First-principles data

| Compound | Symmetry | Theory | ⟨V<sub>Bader</sub>⟩(K) [Å^3] | ⟨V<sub>Bader</sub>⟩(Fe) [Å^3] | ⟨V<sub>Bader</sub>⟩(Hf) [Å^3] | ⟨V<sub>Bader</sub>⟩(S) [Å^3] |
|---|---|---|---|---|---|---|
| potassium iron hafnium sulfide KFeHfS<sub>3</sub> | P2<sub>1</sub>/m | r2SCAN | 20.7 | 12.2 | 12.5 | 28.3 |